Calculated properties

At the r2SCAN level, Zn$_{6}$Hf$_{2}$Y [P6/mmm] shows an elastic stiffness C11 of 213 GPa, an elastic stiffness C12 of 48.7 GPa, an elastic stiffness C13 of 69.0 GPa, an elastic stiffness C33 of 146 GPa and an elastic stiffness C44 of 67.4 GPa.

At the r2SCAN level, ordered Pd$_{3}$Ga$_{0.5}$Al$_{0.5}$ [Cmmm] shows an elastic stiffness C11 of 223 GPa, an elastic stiffness C12 of 146 GPa, an elastic stiffness C13 of 143 GPa, an elastic stiffness C22 of 222 GPa, an elastic stiffness C23 of 137 GPa and an elastic stiffness C33 of 247 GPa.

According to r2SCAN, Pt$_{5}$Hf [Cmmm] has an elastic stiffness C11 of 332 GPa, an elastic stiffness C12 of 208 GPa, an elastic stiffness C13 of 205 GPa, an elastic stiffness C22 of 334 GPa, an elastic stiffness C23 of 202 GPa and an elastic stiffness C33 of 332 GPa.

At the r2SCAN level, IrBa$_{2}$Ge$_{2}$ [C2/m] shows an elastic stiffness C11 of 43.8 GPa, an elastic stiffness C12 of 32.8 GPa, an elastic stiffness C13 of 21.7 GPa, an elastic stiffness C22 of 96.5 GPa, an elastic stiffness C23 of 19.2 GPa and an elastic stiffness C33 of 72.9 GPa.

At the r2SCAN level, AlZnCu$_{2}$S$_{4}$ [I$\bar{4}$2m] shows an elastic stiffness C11 of 105 GPa, an elastic stiffness C12 of 75.4 GPa, an elastic stiffness C13 of 69.7 GPa, an elastic stiffness C33 of 113 GPa, an elastic stiffness C44 of 44.2 GPa and an elastic stiffness C66 of 40.5 GPa.

According to r2SCAN+U, MoAlO$_{3}$ [P2$_{1}$/m] has an elastic stiffness C46 of 13.1 GPa.

At the r2SCAN+U level, Ni$_{6}$O$_{7}$ [P$\bar{1}$] shows an elastic stiffness C45 of -3.6 GPa, an elastic stiffness C46 of -7.6 GPa and an elastic stiffness C56 of 2.5 GPa.

According to r2SCAN, Rb$_{2}$H$_{3}$PO$_{8}$Se [Pc] has an elastic stiffness C11 of 39.4 GPa, an elastic stiffness C12 of 14.0 GPa, an elastic stiffness C13 of 11.8 GPa, an elastic stiffness C22 of 56.6 GPa, an elastic stiffness C23 of 13.2 GPa and an elastic stiffness C33 of 39.0 GPa.

At the r2SCAN level, Au$_{3}$Ni$_{2}$Ti$_{3}$ [P$\bar{6}$2m] shows an elastic stiffness C11 of 277 GPa, an elastic stiffness C12 of 136 GPa, an elastic stiffness C13 of 120 GPa, an elastic stiffness C33 of 210 GPa and an elastic stiffness C44 of 54.8 GPa.

According to r2SCAN, Ta$_{2}$Li$_{16}$ON$_{8}$ [R$\bar{3}$] has an elastic stiffness C15 of 21.4 GPa.

According to r2SCAN+rVV10, PaSb2 [P4/nmm] has an elastic stiffness C11 of 139 GPa, an elastic stiffness C12 of 74.6 GPa, an elastic stiffness C13 of 48.6 GPa, an elastic stiffness C33 of 133 GPa, an elastic stiffness C44 of 40.9 GPa and an elastic stiffness C66 of 79.3 GPa.

According to r2SCAN, AgBO$_{2}$ [I$\bar{4}$2d] has an elastic stiffness C11 of 347 GPa, an elastic stiffness C12 of 134 GPa, an elastic stiffness C13 of 163 GPa, an elastic stiffness C33 of 276 GPa, an elastic stiffness C44 of 95.9 GPa and an elastic stiffness C66 of 80.7 GPa.